Task: estimate the r2SCAN+rVV10 result for NaRhBi in I4/mmm.
Answer: shear modulus 18 GPa and Young's modulus 48 GPa

Q: What does r2SCAN+U give for VSi2O6 in P-1, #2?
A: The formation energy is -2.84 eV/atom.

Q: What does DFT (r2SCAN) give for Ho3Ac(OH)12 in P-6?
A: The density is 6.03 g/cm³ and the energy above competing phases is 18 meV/atom.

Q: What does DFT (r2SCAN) give for Be5TiN4 in P63/mmc?
A: The density is 3.45 g/cm³, the energy above competing phases is 152 meV/atom and the cohesive energy is 5.44 eV/atom.

Q: What does r2SCAN+rVV10 give for Rb4BP2 in R-3m, #166?
A: The formation energy is -0.39 eV/atom.

Task: estimate the r2SCAN+rVV10 result for an Al5Si4C4N5(11-20) slab in P3m1, #156.
Answer: semilocal electron affinity 3.69 eV and semilocal ionisation energy 4.50 eV

Task: estimate the DFT (r2SCAN) result for Ba4Sr5Mn8TiO27 in R-3m, #166.
Answer: formation energy -2.67 eV/atom

Q: What does DFT (r2SCAN) give for Sr7CuPd8F48 in P1, #1?
A: The formation energy is -2.44 eV/atom.

Q: What does r2SCAN+rVV10 give for BaAg2GeS4 in Ama2, #40?
A: The net magnetic moment is 0.00 μB/atom.

Task: estimate the hybrid DFT (HSE06) result for BiZn2Sb3O12 in Cmm2, #35.
Answer: calculated band gap 1.99 eV

Q: What does DFT (r2SCAN) give for MgScTe2 in R-3m?
A: The density is 5.18 g/cm³, the energy above competing phases is 125 meV/atom, the cohesive energy is 3.66 eV/atom and the states at Fermi level is 0.69 per eV per atom.

Task: estimate the DFT (r2SCAN) result for a NbCoSi(112) slab in Pnma, #62 (spin polarisation off).
Answer: work function 4.55 eV

Task: estimate the DFT (r2SCAN) result for a KMgBi(100) slab in Pnma, #62.
Answer: surface energy 0.37 J/m2

Q: What does hybrid DFT (HSE06) give for KTlBr4 in I4mm?
A: The calculated band gap is 2.43 eV.

Q: What does revTPSS give for Y2Ir2Zn in Immm, #71?
A: The density is 10.62 g/cm³ and the states at Fermi level is 0.48 per eV per atom.

Q: What does DFT (r2SCAN) give for ScTaFe2 in Fm-3m?
A: The largest atomic moment is 1.09 μB, the magnetisation is 0.00 T, the size of the spin polarisation at Fermi level is 0.00 % and the lead of parallel spins over the best other order is -6 meV per magnetic atom.